C16H15N3 (space group P-1, #2) / HSE06 hybrid DFT / calculated direct band gap: 3.03 eV / calculated energy gap including spin-orbit interaction: 3.03 eV
Bi1 Gd1 O6 Ra2 (space group R-3, #148) / HSE06 hybrid DFT / calculated direct band gap: 3.61 eV / calculated energy gap including spin-orbit interaction: 3.48 eV
Cl4 S1 W1 (space group P-1, #2) / HSE06 hybrid DFT / calculated direct band gap: 2.76 eV / calculated energy gap including spin-orbit interaction: 2.73 eV
Tl2NpI2Cl4 (space group C2/m) / HSE06 hybrid DFT / calculated direct band gap: 2.49 eV
Be2 Mg1 Te3 (space group Cc, #9) / HSE06 hybrid DFT / calculated direct band gap: 3.10 eV / calculated energy gap including spin-orbit interaction: 2.47 eV / calculated SOC-corrected minimum direct gap: 3.05 eV
Cl3 I1 Sn2 (space group C2/m, #12) / HSE06 hybrid DFT / calculated direct band gap: 3.21 eV / calculated energy gap including spin-orbit interaction: 3.00 eV / calculated SOC-corrected minimum direct gap: 3.05 eV
Sm3FeGaS7 (space group P63) / r2SCAN meta-GGA (remark: 4f levels left out) / calculated direct band gap: 0.92 eV
Zn4TeSe2S (space group I-42m) / GW (G0W0 from r²SCAN) / calculated direct band gap: 2.65 eV / VBM quasiparticle weight Z: 0.79 / CBM quasiparticle weight Z: 0.81 / calculated energy gap including spin-orbit interaction: 2.52 eV / calculated SOC-corrected minimum direct gap: 2.52 eV